Simulation summary

crystal  symmetry  case  functional  remark  ΔEf relative to substitutional C on the Si sublattice [eV]
nickel disilicide  #225  C at a vacancy of Ni near Ni on Si's site  PBEsol  not checked against measurements; the real crystal may never be dilute in its defects; may not be converged with the cell's size; may depend on the cell's size  -0.83